KZnCrF6 [P-31c, trigonal]
functional: r2SCAN+U
rms displacement along one axis at 298 K (K): 0.133 Å
rms displacement along one axis at 298 K (Zn): 0.114 Å
rms displacement along one axis at 298 K (Cr): 0.106 Å
rms displacement along one axis at 298 K (F): 0.137 Å

CaLa2B10O19 [C2]
functional: DFT (r2SCAN)
rms displacement along one axis at 298 K (Ca): 0.081 Å
rms displacement along one axis at 298 K (La): 0.068 Å
rms displacement along one axis at 298 K (B): 0.071 Å
rms displacement along one axis at 298 K (O): 0.082 Å

Cs2RbPaSe4 [P2/m, monoclinic]
functional: r2SCAN+rVV10
rms displacement along one axis at 298 K (Cs): 0.227 Å
rms displacement along one axis at 298 K (Rb): 0.142 Å
rms displacement along one axis at 298 K (Pa): 0.097 Å
rms displacement along one axis at 298 K (Se): 0.121 Å

Ti3O [P-31c, trigonal]
functional: DFT (r2SCAN)
rms displacement along one axis at 298 K (Ti): 0.064 Å
rms displacement along one axis at 298 K (O): 0.067 Å